Simulation summary

When the (023) surface of GeNTe [C2/m] (ending in half a plane of Te over Ge, from the bulk band edges) is calculated with HSE06, the ionization potential is 4.40 eV.

We ran HSE06 on the (011) surface of orthorhombic BaCu2Ge2O7 [Pnma, orthorhombic] (top layer half a plane of O, then half a plane of O and Ge, from the bulk band edges) and found that its ionization potential is 7.53 eV.

We ran HSE06 on the (10-1) surface of monoclinic Ca2MgMoO6 (calcium magnesium molybdenum oxide) [P2_1/c, monoclinic] (top layer O, then O, from the bulk band edges) and found that its ionization potential is 7.86 eV.

When the (112) surface of tetragonal Ag2MgSnS4 (silver magnesium tin sulfide) [I-4, tetragonal] (top layer half a plane of S, then 2 S and Ag2MgSn, from the bulk band edges) is calculated with r²SCAN, the ionization potential is 6.48 eV.

We ran r²SCAN on the (210) surface of cubic Cu3N (copper nitride) [Pm-3m, cubic] (top layer Cu, then Cu2N, from the bulk band edges) and found that its ionization potential is 4.83 eV.

We ran HSE06 on the (100) surface of orthorhombic Sr3Sn2O7 (strontium tin oxide) [Cmcm, orthorhombic] (top layer O, then Sr, from the bulk band edges) and found that its ionization potential is 5.39 eV.

We ran HSE06 on the (11-20) surface of Ga2CrVO6 [R3] (ending in O over 2 O, from the bulk band edges) and found that its ionization potential is 6.81 eV.

When the (100) surface of monoclinic ordered Ta0.5Nb0.5O2 [C2/m, monoclinic] (top layer O, then Nb, from the bulk band edges) is calculated with r²SCAN, the ionization potential is 4.05 eV.

We ran HSE06 on the (010) surface of monoclinic ordered Mg0.5Hg0.5S [Cm, monoclinic] (top layer MgHgS2, then MgHgS2, from the bulk band edges) and found that its ionization potential is 6.41 eV.

We ran r²SCAN on the (10-1) surface of monoclinic Ge(SO3)2 [P2_1/c, monoclinic] (top layer O, then O, from the bulk band edges) and found that its ionization potential is 8.78 eV.

We ran r²SCAN on the (010) surface of monoclinic CuBSeS [Cc, monoclinic] (top layer Se, then Cu, from the bulk band edges) and found that its ionization potential is 5.02 eV.

When the (11-2) surface of monoclinic Cu2MgSiSeS3 [Cm, monoclinic] (top layer Cu, then S, from the bulk band edges) is calculated with r²SCAN, the ionization potential is 5.18 eV.

When the (100) surface of triclinic AlVO3 (aluminum vanadium oxide) [P-1, triclinic] (top layer O, then O and AlV, from the bulk band edges) is calculated with r2SCAN+U, the ionization potential is 4.87 eV.

We ran HSE06 on the (11-1) surface of monoclinic Ag2NiCr2S6 (silver nickel chromium sulfide) [C2/m, monoclinic] (top layer S, then AgCr, from the bulk band edges) and found that its ionization potential is 6.54 eV.

We ran r2SCAN+rVV10 on the (21-30) surface of hexagonal CdS (cadmium sulfide) [P6_3mc, hexagonal] (top layer half a plane of CdS, then CdS, from the bulk band edges) and found that its ionization potential is 6.34 eV. When CdS (phase not stated) is measured, the ionisation energy is 7.26 eV (photothreshold).

We ran HSE06 on the (001) surface of orthorhombic BaLa2Te4 (barium lanthanum telluride) [Cmcm, orthorhombic] (top layer Te, then La, from the bulk band edges) and found that its ionization potential is 5.35 eV.

We ran HSE06 on the (001) surface of tetragonal Sr4Ti3IrO12 (strontium titanium iridium oxide) [P4/m, tetragonal] (top layer Ti2O4, then Sr2O2, from the bulk band edges) and found that its ionization potential is 6.08 eV.

When the (11-20) surface of 15R-SiC (top layer SiC, then SiC, from the bulk band edges) is calculated with r²SCAN, the ionization potential is 6.10 eV. In the lab, SiC (cubic, F-43m) shows an ionisation energy of 7 eV (photoemission threshold).

When the (010) surface of orthorhombic Sm3InS6 (samarium indium sulfide) [Pnnm, orthorhombic] (top layer half a plane of In, then S, from the bulk band edges) is calculated with r²SCAN (remark: 4f levels left out), the ionization potential is 6.44 eV.

When the (11-20) surface of hexagonal SrNiO3 (strontium nickel oxide) [P6_3mc, hexagonal] (top layer O, then SrNiO, from the bulk band edges) is calculated with HSE06, the ionization potential is 7.34 eV.

When the (100) surface of orthorhombic Sr3P4 (strontium phosphide) [Fdd2, orthorhombic] (top layer P, then P and 3 Sr, from the bulk band edges) is calculated with HSE06, the ionization potential is 3.86 eV.

We ran r²SCAN on the (11-20) surface of hexagonal SrTa4O11 (strontium tantalum oxide) [P6_322, hexagonal] (top layer 2 O, then half a plane of O, 2 Ta, TaO2 and 2 O, from the bulk band edges) and found that its ionization potential is 8.09 eV.

When the (100) surface of orthorhombic Ca2BN2F [Pnma, orthorhombic] (top layer Ca, then F, from the bulk band edges) is calculated with r²SCAN, the ionization potential is 3.19 eV.

We ran r2SCAN+U on the (110) surface of gamma-CoV2O6 [P-1, triclinic] (top layer O, then half a plane of O, O, V and V2O2, from the bulk band edges) and found that its ionization potential is 8.11 eV.